Crystal  Case  Method  Remark  a_iso(²⁷Al) [MHz]  ²⁷Al dipolar hyperfine coupling b (A∥ = a_iso + 2b) [MHz]
wurtzite aluminum nitride  H at an interstitial site adjacent to an Al monovacancy (H_i–V_Al), charge 0, spin 1, about Cs symmetry, nucleus: Al with 4 N at 1.87 to 1.89 Å, 1.89 Å from the atom with the most spin, mean of 2 alike  PBEsol on HSE06 geometries  the isotropic part lacks core polarization  -9.32  0.68